r2SCAN+U predicts that the (110) facet of LiCaUF8 (No. 82) (F-terminated, with F and F beneath, from the bulk band edges) has an EA of 6.90 eV.
r2SCAN+rVV10 predicts that the (110) facet of Sr2GeSe2S2 (No. 40) (Se-terminated, with S beneath, from the bulk band edges) has an EA of 3.87 eV.